Computed values

According to r2SCAN+U, CuFeF5 (C2, monoclinic) has a formation energy of -2.24 eV per atom.

At the r2SCAN+U level, Rb2MoF6 (I4/m, tetragonal) shows a formation energy of -2.97 eV per atom.